Simulation summary

A Lu dopant on a Hf site adjacent to a Nb dopant on a Hf site in baddeleyite-type HfO2 (charge -1, spin 1/2, about C1 symmetry, nucleus: Lu with 7 O at 2.15 to 2.34 Å, part of the defect, 3.29 Å from the atom with the most spin) was studied in HSE06 (remark: the isotropic part lacks core polarization), where its isotropic ¹⁷⁵Lu hyperfine coupling a equals 15.8 MHz and its anisotropic ¹⁷⁵Lu hyperfine constant b (A∥ = a + 2b) equals 0.76 MHz.